Simulation summary

## gaseous AsH2I, name: iodoarsine
ωB97M-V//ωB97X-D3(BJ) results
E(anion, optimized) − E(anion, neutral geometry): -1.04 eV

## gaseous WOCl4(SMe2), name: tetrachloro(dimethyl sulfide)oxotungsten
ωB97M-V//ωB97X-D3(BJ) results
E(anion, optimized) − E(anion, neutral geometry): -0.27 eV